Task: estimate the DFT (r2SCAN) result for a Si3≡C• dangling bond near the SiO2/4H-SiC polar-face interfaces, model 3 (4H-SiC(000-1) C-face/SiO2, interface no. 2, 0.9 Å on the semiconductor side) (remark: one site in one model; the same calculation in HSE06 failed its lab check).
Answer: transition level above valence band of 4H-SiC (0/-1) 1.40 eV